First-principles data

GGA-PBEsol gives hexagonal W2TiTe6 (#187) (remark: doubtful: it includes the strain energy of another functional's geometry) a heat of formation of -0.16 eV atom⁻¹.
r²SCAN+D3(BJ) predicts that trigonal Ta2MoS4Te2 (#156) has a heat of formation of -0.91 eV atom⁻¹.
PET-OMat-S (machine-learned potential) predicts that rhombohedral ordered Mg0.5Hg0.5S0.75Se0.25 (#166) has a heat of formation of -0.66 eV atom⁻¹.
GGA-PBEsol gives tetragonal AuGaTe2 (#122) a heat of formation of -0.16 eV atom⁻¹.
HSE predicts that cubic Ca3ZnO (#221) has a heat of formation of -1.20 eV atom⁻¹.
LDA predicts that cubic LuAu2Sn (#225) (remark: doubtful: it includes the strain energy of another functional's geometry) has a heat of formation of -0.66 eV atom⁻¹.
optB86b-vdW predicts that tetragonal Ag2CuSbTe4 (#82) (remark: doubtful: it includes the strain energy of another functional's geometry) has a heat of formation of 0.03 eV atom⁻¹.
GGA-PBEsol gives tetragonal ScRh5Sb (#123) a heat of formation of -0.36 eV atom⁻¹.